At the r2SCAN+rVV10 level, tin at the selenium position in Ge4SeS3 (space group P-1, triclinic) (ordered phase of the alloy) (remark: this charge state isn't settled) shows a distance from the Sn atom to its nearest neighbour, Ge (charge -2) of 2.64 Å and a displacement of the Sn atom from the lattice site (charge -2) of 0.09 Å.